DFT results

* a-InGaZnO4 obtained at a quenching rate of 3 K ps⁻¹, Ga atom (bonded to 5 O; 2.66 Å from the defect) at interstitial H (charge +1; as a hydroxyl; nearest metals Ga at 2.3 Å, Ga at 2.7 Å, In at 2.8 Å, Zn at 2.9 Å and In at 3.0 Å): DFT (r2SCAN) (remark: such values missed their lab check; a learned potential made the glass; includes a lasting rearrangement of the glass) C_Q(⁷¹Ga) 7.2 MHz, quadrupolar asymmetry 0.80